First-principles data

| crystal | case | theory | remark | Ru 3d5/2 binding energy (referenced to the Fermi level, calibrated to one measured line) [eV] | XPS chemical shift of Ru 3d5/2 from the substrate component [eV] |
|---|---|---|---|---|---|
| bare Ru(0001) | surface Ru atom (bonded to 9 Ru, and to Cl of the adsorbate; level with the adsorbate-free surface's top heavy atom; one of 5 alike) beside reacted Si(nPr)Cl3 (split into C3H7Cl2Si (on Ru) and Cl (on Ru)), coverage 0.99 per nm² | PBEsol ΔSCF on r²SCAN+rVV10 geometries | its lab check passed, but had no case like this; other products may be lower | 279.77 | -0.22 |